Simulation summary

Sr3HfTi2O9 (P-3m1), +1.5% biaxial strain in the (0001) plane
functional: PBEsol
ε⊥ (normal to the (0001) plane): -1.063 %